Crystal; Symmetry; System; Functional; Remark; Result
Au₄Ag₃; Immm; -; MS-PBEl; -; N(E) within ~0.2 eV of EF 0.244 states/eV per atom
RhNi₄Cu₁₅; P4/mmm; -; MACE-MPA-0 (machine-learned potential); -; "c44 92.92 GPa; VRH Poisson's ratio 0.329"
(10-10)-oriented SrAgIn surface; P-62m; d_slab = 20.2 Å; hybrid DFT (HSE06); doubtful: it includes the strain energy of another functional's geometry; surface energy γ 0.7 J/m2
ZrAuAl₂; P4/mmm; Pd at the Au position (PdAu), substituted fraction x = 1/8; DFT (PBEsol); -; N(E) within ~0.4 eV of EF 0.407 states/eV per atom
InGa₂P₂Sb; Cm; -; hybrid DFT (HSE06); doubtful: it includes the strain energy of another functional's geometry; mixing enthalpy with respect to Cm Ga₃P₂Sb and Cm In₃P₂Sb 18.48 meV/atom
Zn6S5Te; R3; Se substituting for S (site 3 of 3), 1 in 20; hybrid DFT (HSE06); -; energy of substitution 0.2 eV
Au₃Bi₅Sb; P31m; -; DFT (r2SCAN); -; N(E) within ~0.2 eV of EF 0.456 states/eV per atom
Pd6ZnBi; P4/mmm; neutral Bi vacancy, 32-atom cell; hybrid DFT (HSE06); -; N(E) within ~0.4 eV of EF 0.606 states/eV per atom
(11-20)-oriented BaSrPdGa surface; R3m; d_slab = 8.9 Å; MVS; -; work function Φ 2.7 eV
(110)-oriented rutile molybdenum dioxide surface; -; d_slab = 9.8 Å; DFT (r2SCAN); -; surface energy γ 1.3 J/m2
LiLuS₂; I4₁/amd; -; DFT (r2SCAN); -; conduction-band effective mass 0.36 m_e
(100)-oriented Cd₄SnSe₅ surface; I4/mmm; d_slab = 4.0 Å; DFT (r2SCAN); -; surface energy γ 0.3 J/m2
nickel orthosilicate spinel; -; As at the Si position (AsSi), substituted fraction x = 1/8; PBEsol+DMFT; -; "largest long-lived d-shell local moment in the paramagnetic state 1.881 μB; largest equal-time local magnetic moment of any d shell 1.912 μB"
W2IrRh; P4/mmm; (110) surface, 5.8 Å film; r²SCAN+SOC; -; calculated band gap 0.0 eV
(0001)-oriented RuRh₃ surface; P6₃/mmc; d_slab = 8.6 Å; GAM; doubtful: it includes the strain energy of another functional's geometry; surface energy γ 2.1 J/m2
Co2NiCu; P3m1; neutral Co vacancy (next to 9 Co and 3 Ni), 36-atom cell, from the pure elements; DFT (PBEsol); -; energy of formation 2.0 eV
(110)-oriented ScTiCo₂ surface; Fm-3m; d_slab = 8.5 Å; optPBE-vdW; -; "N(E) within ~0.2 eV of EF 0.739 states/eV per atom; maximum local spin moment 0.002 μB"
GdLuO3; Pnma; (001) surface, 11.2 Å film; hybrid DFT (HSE06); -; ionization potential (IP) 5.9 eV
PtNi₆; R-3; -; r²SCAN+rVV10; -; net magnetization 0.7 μ_B/atom
FeCr2Se4; C2/m; (110) surface, 13.6 Å film; DFT (r2SCAN); doubtful: it includes the strain energy of another functional's geometry; surface energy γ 0.6 J/m2
KLi2AcBi2; P-3m1; (11-20) surface, 4.9 Å film; hybrid DFT (HSE06); -; calculated band gap 1.2 eV
Ba₂Ir₃O₉; I23; Sr at the Ba position (SrBa), substituted fraction x = 1/4; DFT (PBEsol); -; N(E) within ~0.4 eV of EF 0.553 states/eV per atom
K₄Ag₂Au₂SeS₃; Imm2; -; MACE-MPA-0 (machine-learned potential); -; ΔEf -0.7 eV/atom
Ti3AlO; Cmcm; -; SevenNet-0 (machine-learned potential); -; Debye temperature (elastic) 411.3 K